| compound | space group | method | remark | r2SCAN+U phonon thermal conductivity in the a direction at room temperature from Boltzmann transport theory [W m-1 K-1] | lattice thermal conductivity along the b axis at room temperature (BTE, r2SCAN+U) [W m-1 K-1] | r²SCAN+U Boltzmann transport lattice thermal conductivity κ_lat along [001] at room temperature [W m-1 K-1] | lattice thermal conductivity along the most conductive direction at room temperature (BTE, r2SCAN+U) [W m-1 K-1] | κl,avg (300 K, isotopically pure, BTE, r²SCAN+U) [W m-1 K-1] |
|---|---|---|---|---|---|---|---|---|
| Ag2CuTiO4 | P2/m | r2SCAN+U | without scattering by spins | 3.64 | 10.74 | 10.23 | 10.74 | 8.16 |
| murdochite-type MnMg6O8 | - | r2SCAN+U | without scattering by spins | 16.91 | 16.91 | 16.91 | 16.91 | 17.41 |